Simulation summary

wet-etch step in which HCl in water breaks the Si-O bond of the SiO<sub>2</sub> cluster model Si(OSiH<sub>3</sub>)(OH)<sub>2</sub>-OSiH<sub>3</sub>, 3 additional explicit water molecules, 1 M preassociated etchant, direct pathway without an adduct, not the lowest pathway found
functional: PBE0-D3(BJ)/SMD//B3LYP-D4
remark: this method missed its lab check
Gibbs energy barrier at 25 °C (largest rise from the reactants or any minimum reached first): 96.5 kJ/mol

bare W(110), reaction Mo(CO)6 → Mo(CO)6* (between the inhibitors) at a full inhibitor layer of isopropanol (bound by iPrOH → C3H7O* + ½ H2; 4.0 per nm²), 1.48 nm² cell, gas at 10 Pa
functional: transition-state theory on r2SCAN+rVV10
remark: not checked against measurements; from a constrained structure, not a true saddle; the inhibitors move aside, over an unknown barrier; the top may be a constrained point on the way into the layer; with estimated vibrations
log10 of the net rate per site in s⁻¹, ignoring competing reactions (150 °C): -11.2
log10 of the net rate per site in s⁻¹, ignoring competing reactions (250 °C): -9.5
log10 of the net rate per site in s⁻¹, ignoring competing reactions (350 °C): -8.3